At the DFT (r2SCAN) level, YSc2ZrN4 (R3m) shows a D(E<sub>F</sub>) of 0.15 per eV per atom.
According to DFT (r2SCAN), Zr<sub>6</sub>CO<sub>2</sub> (P-31m, No. 162) has an electric field gradient V<sub>zz</sub> at O of -0.61 ×10²¹ V/m², an asymmetry parameter of the electric field gradient at O of 0.00, an unsigned quadrupole coupling constant (QCC) of O of 0.378 MHz and a highest nuclear quadrupole resonance frequency of oxygen of 0.113 MHz.
According to r²SCAN+rVV10 shifted to the HSE06 gap, C<sub>8</sub>H<sub>5</sub>BrN<sub>4</sub> (P2<sub>1</sub>/c, No. 14) has a static index of refraction (electronic only) of 1.88, an electronic part of the relative permittivity (ε<sub>el</sub>) of 3.53, a n(589 nm) of 1.94, a birefringence Δn at long wavelengths of 0.517, a birefringence value (Δn) at λ = 589 nm of 0.591 and an Abbe no. of 18.
At the r²SCAN+U+rVV10 level, Mo<sub>3</sub>SeCl<sub>7</sub> (P3m1, No. 156) shows a valence-band separation E<sub>v1</sub> − E<sub>v2</sub> within the VBM spin channel of 0.35 eV.
At the r²SCAN+rVV10 level, GaZnCsAs<sub>2</sub> (C2/m, No. 12) shows a density-of-states mass of conduction electrons of 0.66 m₀, an effective DOS N<sub>c</sub> (T = 300 K) of 1.3e+19 cm⁻³, an energy distance from the lowest conduction band to the next of 0.27 eV, a valence-band hole effective mass of 0.59 m₀, a m<sub>h</sub>* (DOS) of 1.8 m₀ and an effective valence band density of states (300 K) of 5.9e+19 cm⁻³.
According to DFT (r2SCAN), SmPm<sub>5</sub>N<sub>6</sub> (C2/m, No. 12) has a conduction-band effective mass of 0.13 m₀.
According to r²SCAN+rVV10, Dy<sub>2</sub>Sb<sub>5</sub> (P2<sub>1</sub>/m, No. 11) has a Bader partial charge averaged over Dy sites of 1.56 e and a Bader partial charge averaged over Sb sites of -0.63 e.
According to DFT (r2SCAN), VU<sub>2</sub>S<sub>6</sub> (P2<sub>1</sub>/c, No. 14) has a normalized first moment of the occupied S 3p projected density of states about E<sub>F</sub> of -2.98 eV.
According to r²SCAN+rVV10 shifted to the HSE06 gap, Ba2ZnSb2 (Cmc21) has a refractive index along the a axis at 589 nm of 4.03, a refractive index n<sub>b</sub> at 589 nm of 4.12 and a refractive index n<sub>c</sub> at 589 nm of 4.26.
At the r²SCAN+rVV10 level, ZrSrK<sub>2</sub>Te<sub>4</sub> (P2/m, No. 10) shows a closest Zr–Te contact distance of 2.92 Å, a closest Sr–Te contact distance of 3.24 Å and a closest K–Te contact distance of 3.38 Å.
At the DFT (r2SCAN) level, Zn<sub>15</sub>Cu<sub>2</sub>Sc<sub>2</sub> (R-3m, No. 166) shows a Bader partial charge averaged over Sc sites of 1.54 e, a Bader partial charge averaged over Cu sites of -0.25 e and a Bader partial charge averaged over Zn sites of -0.17 e.
At the DFT (r2SCAN) level, Zn<sub>2</sub>Au<sub>6</sub>Cu (P4<sub>2</sub>/mnm, No. 136) shows a reflectivity at 450 nm of 52 %, a reflectivity at 550 nm of 70 %, a reflectivity at 633 nm of 87 % and a reflectivity at 650 nm of 88 %.
At the r²SCAN+U level, Np<sub>3</sub>RhTl<sub>2</sub>O<sub>12</sub> (P1, No. 1) shows a magnitude of the Rh spin magnetic moment with spin-orbit coupling of 0.48 Bohr magnetons and a magnitude of the Np spin magnetic moment with spin-orbit coupling of 0.93 Bohr magnetons.
At the DFT (r2SCAN) level, TlRh<sub>2</sub>Ce<sub>2</sub> (P4/mbm, No. 127) shows a V/N of 22 Å³ per atom.
At the hybrid DFT (HSE06) level, the cesium cerium silver sulfide CsCe₂AgS₅ (I4/mcm) shows a computed smallest direct band-gap energy E<sub>g</sub>,dir of 1.17 eV and a bandgap calculated with spin–orbit coupling (SOC) of 0.99 eV.
According to r²SCAN+U, Bi2MnIrO8 (Cmmm) has a magnitude of the Mn spin magnetic moment with spin-orbit coupling of 3.53 Bohr magnetons and a magnitude of the Ir spin magnetic moment with spin-orbit coupling of 0.50 Bohr magnetons.
According to DFT (r2SCAN), Bi<sub>2</sub>Zr<sub>2</sub>Hf<sub>3</sub> (C2/m, No. 12) has a closest Hf–Bi contact distance of 2.95 Å, a minimum Hf–Hf interatomic distance of 3.04 Å and a closest Zr–Bi contact distance of 3.08 Å.
At the DFT (r2SCAN) level, Pd<sub>2</sub>BiSe<sub>3</sub> (P-3m1, No. 164) shows a Bader partial charge averaged over Bi sites of 0.81 e, a Bader partial charge averaged over Pd sites of 0.10 e and a Bader partial charge averaged over Se sites of -0.33 e.
According to DFT (r2SCAN), MnVAs<sub>2</sub> (P-3m1, No. 164) has a D(E<sub>F</sub>) of 0.36 per eV per atom.
At the DFT (r2SCAN) level, NbTaMgO<sub>6</sub> (P-31c, No. 163) shows a Bader partial charge averaged over Mg sites of 1.79 e, a Bader partial charge averaged over Ta sites of 2.99 e, a Bader partial charge averaged over Nb sites of 2.86 e and a Bader partial charge averaged over O sites of -1.27 e.
At the r²SCAN+U level, Pu<sub>3</sub>GaRb<sub>2</sub>O<sub>12</sub> (C2/m, No. 12) shows a Bader partial charge averaged over Rb sites of 0.92 e, a Bader partial charge averaged over Ga sites of 2.07 e, a Bader partial charge averaged over Pu sites of 2.75 e and a Bader partial charge averaged over O sites of -1.01 e.
According to DFT (r2SCAN), SrAg2Ge2 (I4/mmm) has an unscreened intraband plasma energy of 5.35 eV, a minimum unscreened ħω_p over polarizations of 4.86 eV, a lowest volume plasmon energy E<sub>p</sub> of 12.89 eV, a solar absorptance of an opaque sample of 47 %, a visible light transmission (VLT) through a 10 nm film of 44 % and a spectral width of the hyperbolic regime of 0.00 eV.
According to DFT (r2SCAN), AuRhSr<sub>3</sub> (P2<sub>1</sub>/c, No. 14) has a resistivity–mean free path product along the worst axis of 60.9 ×10⁻¹⁶ Ω m².
At the r²SCAN+U level, VCaBaF<sub>7</sub> (P2<sub>1</sub>/c, No. 14) shows a saturation magnetization of 0.16 T.